First-principles data

Formula  Symmetry  System  Theory  Remark  Result
wurtzite GaN  P6_3mc  (As_N–Mg_Ga) defect complex, spin-1/2 defect with charge 0 in a roughly C_3v configuration  DD-PBE0 on HSE06 geometries  -  total arsenic spin population 0.51 electrons; total gallium spin population 0.06 electrons; total magnesium spin population 0.06 electrons; total nitrogen spin population 0.38 electrons
zinc-blende GaAs  F-43m  Ir_Ga defect, charge state 0, S = 1, approximately Cs symmetry  PBEsol on HSE06 geometries  the ground state is unsure  total arsenic spin population 0.84 electrons; total gallium spin population 0.43 electrons; total iridium spin population 0.73 electrons
4H-SiC  -  (As_Si–Cl_C) defect complex, 4H polytype, q = -1, S = 1/2, C(h)–Si(h) pair, ≈C1 point group  DD-PBE0 on HSE06 geometries  -  total arsenic spin population 0.00 electrons; total carbon spin population 0.30 electrons; total chlorine spin population 0.02 electrons; total silicon spin population 0.68 electrons